| Formula | Space group | Functional | Remark | Harmonic mean of the directional hole effective masses [mₑ] |
|---|---|---|---|---|
| orthorhombic LiGeN | Pnma, No. 62 | DFT-PBEsol | - | 1.187 |
| monoclinic HfPtS2Se2 | Cm, No. 8 | SCAN+rVV10 | doubtful | 0.608 |